Crystal	Case	Method	Remark	Result
pair of neutral K and Ru atoms in vacuum	lowest electronic state found, spin-unrestricted	scalar-relativistic r2SCAN	-	net number of unpaired spins (0.25 Å apart) 3; net number of unpaired spins (0.3 Å apart) 3; net number of unpaired spins (0.35 Å apart) 3; net number of unpaired spins (0.4 Å apart) 1; net number of unpaired spins (0.45 Å apart) 1; net number of unpaired spins (0.5 Å apart) 1
pair of neutral Zn and Mo atoms in vacuum	lowest electronic state found, spin-unrestricted	scalar-relativistic MP2	unlike r2SCAN's	net number of unpaired spins (0.3 Å apart) 0.00; net number of unpaired spins (1.5 Å apart) 2; net number of unpaired spins (1.6 Å apart) 2
pair of neutral Zn and Y atoms in vacuum	lowest electronic state found, spin-unrestricted	scalar-relativistic LDA	unlike r2SCAN's	net number of unpaired spins (0.6 Å apart) 3; net number of unpaired spins (1.2 Å apart) 1; net number of unpaired spins (1.3 Å apart) 1; net number of unpaired spins (1.4 Å apart) 1; net number of unpaired spins (2.6 Å apart) 1
an isolated pair of neutral Co and Ru atoms	lowest electronic state found, spin-unrestricted	scalar-relativistic MP2	unlike r2SCAN's	net number of unpaired spins (0.6 Å apart) 1; net number of unpaired spins (1.5 Å apart) 1